{"formula": "Ge(001)-(2×1), bare except at the reaction site", "case": "reaction In(CH3)2* → InCH3* + CH3* (decomposition of an adsorbed fragment; the group's CH3 moves to a surface Ge atom that is three or more bonds from its site, and its In atom bonds to a surface Ge atom that is two bonds from its site) at the two atoms of one dimer (Ge-In(CH3)2 and Ge-CH3), surface supercell of 2.56 nm²", "xc": "r²SCAN+rVV10", "remark": "the reference surface relaxed to a lower form", "d(C–Ge) at the TS (bond formed) [Å]": 2.61, "d(In–Ge) at the TS (bond formed) [Å]": 4.16, "TS bond length of the In–C bond that is cleaved [Å]": 2.29, "lower bound on the imaginary vibrational wavenumber of the transition state [cm⁻¹]": 159}
{"formula": "aqueous cleavage of the Si-N bond of Si(OPO(OH)2)(OH)2-NHSiH3 (a cluster model of nitride in phosphoric acid) by water (helped by NH3)", "case": "3 added explicit waters, c(etchant) = 1 mol/L, along the associative path", "xc": "r²SCAN-D4/SMD//B3LYP-D4", "remark": "this method missed its lab check; ωB97M-V's Si-N barriers are far below those from measured etch rates", "activation free energy at 25 °C (largest rise from the reactants or any earlier minimum) [kJ/mol]": 53.9, "log10 of the reaction rate per bond in 1/s from the Eyring equation at 25 °C with 1 M etchant": 3.4}